Computed values

Within VASP (PBEsol, Makov-Payne), fourfold Cl beside Sn and Si in Y2O3 at Δμ(O) = −4 eV is found to have a relaxation energy (1st e⁻) of 1.17 eV, an optical trap depth of the first electron of 3.22 eV and an effective U of -0.290 eV. a four-coordinate vacancy with one Si neighbor in the polar phase of HfO₂ at a relative chemical potential Δμ(O) of −1.5 eV was studied in HSE06, where its relaxation energy (1st e⁻) equals 1.37 eV, its optical trap depth of the first electron equals 3.25 eV and its effective U equals -0.380 eV. ZrO₂ with a vacant 4-coordinated lattice site at Δμ(O) = −1.7 eV was studied in our DFT code (r2SCAN, Freysoldt), where its relaxation energy (1st e⁻) equals 1.15 eV, its optical trap depth of the first electron equals 2.77 eV, its effective U equals 0.372 eV and its Eb equals 0.000 eV.